Calculated properties

crystal	space group	case	method	mean radial displacement of the defect's first coordination shell (positive outward) [Å]	largest host-atom relaxation distance [Å]
Pd6FeW	#123	neutral Pd monovacancy (next to 4 Fe and 8 Pd), 32-atom cell	r²SCAN	-0.029	0.030
Pt2BaAs2	#139	neutral Pt monovacancy (4-fold site), 30-atom cell	r²SCAN	0.216	0.278
Zr8NO3	#12	neutral Zr monovacancy (site 1 of 3), 36-atom cell	r²SCAN	0.137	0.169
YNiGe	Pnma	neutral Ge vacancy, 24-atom cell	r²SCAN	0.035	0.285